Computed values

ordered Ti0.5Zr0.5S1.5Se0.5 (Cm) by optPBE-vdW (remark: doubtful: the gap is so narrow that the bands may be inverted) => hole mass (harmonic mean over directions) 0.253 m_e
Pb6HgSe3Te4 (R3m) by TASK => hole mass (harmonic mean over directions) 0.258 m_e
GdCuO2 (P6_3/mmc) by DFT (r2SCAN) (remark: doubtful) => hole mass (harmonic mean over directions) 1.366 m_e
SrSF6 (C2/m) by hybrid DFT (HSE06) (remark: doubtful) => hole mass (harmonic mean over directions) 1.697 m_e
MgB2O4 (C2/c) by DFT (PBEsol) (remark: doubtful) => hole mass (harmonic mean over directions) 3.483 m_e
LiAlTe2 (I4/mcm) by SG4 (remark: doubtful) => hole mass (harmonic mean over directions) 0.383 m_e
KNaO (Cmce) by DFT (r2SCAN) (remark: doubtful) => hole mass (harmonic mean over directions) 4.049 m_e
NaRbK2OI2 (I4mm) by r²SCAN+D3(BJ) (remark: doubtful) => hole mass (harmonic mean over directions) 1.693 m_e
CuInGeTe3Se (P1) by DFT (r2SCAN) => hole mass (harmonic mean over directions) 0.241 m_e
CsNa2SbSe2S2 (Fmm2) by DFT (PBEsol) => hole mass (harmonic mean over directions) 1.903 m_e, shear modulus (Hill average) 6.12 GPa, Young's modulus (Hill average) 16.19 GPa, highest zone-centre vibration of the computed cell 364.8 cm⁻¹, energy of mixing from CsNa2SbSe4 and CsNa2SbS4 in the I-42m structure -1.355 meV/atom, Poisson's ratio (Hill average) 0.322
ordered SrBa0.5Ca0.5MgPAs (Cm) by DFT (r2SCAN) => hole mass (harmonic mean over directions) 0.582 m_e, highest zone-centre vibration of the computed cell 331.9 cm⁻¹, energy of mixing from SrCaMgPAs and SrBaMgPAs in the Cmc21 structure 16.09 meV/atom
Be2Al2Si2P3N3 (P1) by optPBE-vdW (remark: doubtful) => hole mass (harmonic mean over directions) 0.681 m_e
ordered GeTe0.5SSe0.5 (Cm) by r²SCAN+D3(BJ) (remark: doubtful) => hole mass (harmonic mean over directions) 1.491 m_e
Ca2SnSe2S2 (Pbam) by DFT (r2SCAN) (remark: doubtful) => hole mass (harmonic mean over directions) 0.574 m_e
HgIn2SeTe3 (P1) by DFT (PBEsol) => hole mass (harmonic mean over directions) 0.125 m_e, shear modulus (Hill average) 14.17 GPa, Young's modulus (Hill average) 36.11 GPa, Poisson's ratio (Hill average) 0.274, longitudinal speed of sound in a polycrystal 2.662 km/s
Rb2LiInBr2Cl4 (P-1) by vdW-DF-C09 (remark: doubtful) => hole mass (harmonic mean over directions) 1.351 m_e